First-principles data

Within DFT-r2SCAN, monoclinic Au₄Mo (No. 12) (cell parameters taken from CrAu₄) is found to have a N(E) within ~0.4 eV of E_F of 0.539 states/eV per atom and a highest spin magnetic moment among all atomic sites of 2.134 Bohr magnetons.

Within DFT-HSE06, NbRu4Al3 (I41/amd) is found to have a N(E) within ~0.4 eV of E_F of 0.330 states/eV per atom.

Within rev-vdW-DF2, monoclinic Ti₃Sc₃P₂As₃Sb (No. 8) is found to have a N(E) within ~0.4 eV of E_F of 0.457 states/eV per atom.

Within rVV10, monoclinic VTa₂TiS₈ (No. 10) is found to have a N(E) within ~0.4 eV of E_F of 0.519 states/eV per atom, a spin polarisation near the Fermi level of 25.54 % and a highest spin magnetic moment among all atomic sites of 1.305 Bohr magnetons.

orthorhombic Sn₃Pd₂Cu₆Sb (No. 25) was studied in vdW-DF-cx, where its N(E) within ~0.4 eV of E_F equals 0.392 states/eV per atom.

Au3Ag4Cu2Bi3 (P3m1) (on the lattice of Au3Ag4Cu2Sn3) was studied in DFT-PBEsol, where its N(E) within ~0.4 eV of E_F equals 0.317 states/eV per atom.

Within r²SCAN-L, NiAuCuIn (F-43m) is found to have a N(E) within ~0.4 eV of E_F of 0.431 states/eV per atom.

monoclinic Rh₄Y₃CeP₄ (No. 5) (+2% (001) biaxial strain, out-of-plane dimension fixed) was studied in r²SCAN+rVV10 (remark: doubtful: the average over energy may be far from the value at the Fermi level itself, and can even change the other way), where its N(E) within ~0.4 eV of E_F equals 0.914 states/eV per atom.

Within DFT-r2SCAN, trigonal C₆GeSi₅ (No. 156) is found to have a N(E) within ~0.4 eV of E_F of 0.108 states/eV per atom.

Within DFT-r2SCAN, Y2CoGa8 (P4/mmm) is found to have a N(E) within ~0.4 eV of E_F of 0.324 states/eV per atom.

Within DFT-PBEsol, tetragonal Cu₂Ag₂O₃ (No. 141) (under 9 GPa) (remark: doubtful) is found to have a N(E) within ~0.4 eV of E_F of 0.425 states/eV per atom and a highest spin magnetic moment among all atomic sites of 0.110 Bohr magnetons.

Within DFT-PBEsol, tetragonal Ni₇Fe₂Mn₅ (No. 123) (+3.6% (001) biaxial strain, out-of-plane dimension fixed) is found to have a N(E) within ~0.4 eV of E_F of 0.858 states/eV per atom, a spin polarisation near the Fermi level of -43.95 %, a highest spin magnetic moment among all atomic sites of 3.572 Bohr magnetons, a strain energy of 33.66 meV/atom and a half-trace of the in-plane stress tensor (compression negative) of 11.95 GPa.